Simulation summary

r2SCAN run on L21 Pd2HfIn finished: bandwidth of hyperbolic dispersion = 0.00 eV, CIELAB chroma = 14, lightness index L* = 65, a* (redness/greenness) = 13, b* (yellowness/blueness) = -2, lowest principal plasma energy = 4.59 eV